DFT results

| crystal | case | theory | remark | segregation energy from the same sort of site in bulk NiAl (negative if bound) (most stable site) [eV] |
|---|---|---|---|---|
| W substituting for Ni at the Σ3 (111)[1-10] symmetric tilt grain boundary in CsCl-type NiAl | number of solute atoms per unit GB area = 1.76 nm⁻² | PBEsol | not checked against measurements | -0.38 |